Simulation summary

Formula  Space group  Case  Functional  Remark  Result
Ag2ThF6  P-62m  -  r2SCAN  -  net spin moment 0.00 μB per atom
gallium(III) telluride  Cc  -  r2SCAN  without LO-TO splitting  highest-frequency Γ mode without LO–TO splitting 232 cm-1
LuPaO4  P4/mmm  -  r2SCAN  -  mean sound velocity (Debye average) 3.31 km s⁻¹; fastest elastic wave speed in any crystal direction 6.56 km s⁻¹; lowest elastic wave velocity along any direction 2.31 km s⁻¹; characteristic acoustic impedance of the polycrystalline material 59.8 MRayl; minimum lattice thermal conductivity at 300 K (Cahill model) 1.05 W/m·K
SrGa8  I4/mmm  wavelength: 800, thickness: 10  PBEsol, from the optical spectrum  -  plasma frequency of the conduction electrons 6.18 eV